* CdCo4Fe2Si (R-3m): PBE maximum atom-resolved spin moment 2.856 Bohr magnetons
* V2TiLiO6 (Cm): rev-vdW-DF2 maximum atom-resolved spin moment 1.438 Bohr magnetons